Calculations on the reaction [CH3S]* + Ru(tmm)(CO)3 → [CH3S]Ru(tmm)(CO)2* + CO (Ru(tmm)(CO)3 = tricarbonyl(trimethylenemethane)ruthenium) at a full inhibitor layer of methanethiol (bound by MeSH → CH3S* + ½ H2; 6.2 per nm²) on TiN (100), bare (surface cell area 1.78 nm², p = 10 Pa) with transition-state theory on rev-vdW-DF2//r2SCAN+rVV10 (remark: not checked against measurements; an unconfirmed saddle; its electronic state is in doubt; with estimated vibrations) yield a log10 of the reverse rate constant in s⁻¹ (250 °C) of 8.9. With transition-state theory on ωB97M-V//r2SCAN+rVV10, we obtain for the reaction [C2H5O]* + HfCl4 → Cl* + [C2H5O]HfCl3 at a full inhibitor layer of ethanol (bound by EtOH + OH* → C2H5O* + H2O; 5.9 per nm²), less one molecule per cell, on amorphous HfO2 with 6.7 OH per nm² (1.19 nm² cell, gas at 10 Pa) (remark: not checked against measurements; from a constrained structure, not a true saddle; in the adsorbed product the ligand only bridges to the surface; one patch of a glass that a learned potential made; the top may be a constrained point on the way into the layer; with estimated vibrations) a log10 of the reverse rate constant in s⁻¹ (250 °C) of -1.0. Calculations on the reaction MoOCl4 → MoOCl3* + Cl* at a full inhibitor layer of 3-hexyne (bound by hexyne → C6H9* + ½ H2; 3.4 per nm²) on clean W(110) (surface cell area 1.48 nm², p = 10 Pa) with transition-state theory on optB88-vdW//r2SCAN+rVV10 (remark: not checked against measurements; a product has no bond to the surface, and might desorb; each molecule is taken to wait as the bound ion; its electronic state is in doubt; with estimated vibrations) yield a log10 of the reverse rate constant in s⁻¹ (400 °C) of 5.1. With transition-state theory on optB88-vdW//r2SCAN+rVV10, we obtain for the reaction C3H8ClSi* + H2O → SiMe3Cl + OH* at a full inhibitor layer of chlorotrimethylsilane (bound by SiMe3Cl → SiC3H8Cl* + ½ H2; 1.9 per nm²) on clean Ru(0001) (surface cell area 1.57 nm², p = 10 Pa) (remark: r2SCAN+rVV10 missed its lab check on layers' densities and losses; a barrierless path may exist; some of the layer's molecules broke further as it was packed; the reference surface relaxed to a lower form; the surface rearranged as it relaxed) a log10 of the reverse rate constant in s⁻¹ (250 °C) of 2.3 and a log10 of the reaction probability per collision (250 °C) of -10.1. Calculations on the reaction SiH3(NiPr2) → SiH2(NiPr2)* + H* (SiH3(NiPr2) = (diisopropylamino)silane) at a full inhibitor layer of aniline (bound by aniline → C6H6N* + ½ H2; 2.6 per nm²) on clean Mo(110) (surface cell area 1.54 nm², p = 10 Pa) with transition-state theory on rev-vdW-DF2//r2SCAN+rVV10 (remark: not checked against measurements; a product has no bond to the surface, and might desorb; other bonds change too; with estimated vibrations) yield a log10 of the reverse rate constant in s⁻¹ (250 °C) of -5.7.